Task: estimate the binary-encounter-Bethe (BEB) theory on Hartree-Fock orbitals with an ωB97M-V threshold result for gaseous SbBr2 (name: antimony dibromide) (remark: not checked against measurements).
Answer: peak total electron-impact ionization cross section 12.5 Å² and electron energy at the peak of the ionization cross section 58 eV

Task: estimate the binary-encounter-Bethe (BEB) theory on Hartree-Fock orbitals with an ωB97M-V threshold result for gaseous AlH2(OH2) (name: aquadihydridoaluminium) (remark: not checked against measurements).
Answer: peak total electron-impact ionization cross section 7.07 Å² and electron energy at the peak of the ionization cross section 56 eV

Task: estimate the binary-encounter-Bethe (BEB) theory on Hartree-Fock orbitals with an ωB97M-V threshold result for gaseous ZrCl2Br2 (name: dibromodichlorozirconium) (remark: not checked against measurements; Hartree-Fock's electronic state may differ from DFT's).
Answer: peak total electron-impact ionization cross section 16.7 Å² and electron energy at the peak of the ionization cross section 68 eV

Q: What does binary-encounter-Bethe (BEB) theory on Hartree-Fock orbitals with an ωB97M-V threshold give for gaseous V(O)Me2 (name: dimethyloxovanadium) (remark: not checked against measurements; Hartree-Fock's electronic state may differ from DFT's)?
A: The peak total electron-impact ionization cross section is 10.8 Å² and the electron energy at the peak of the ionization cross section is 80 eV.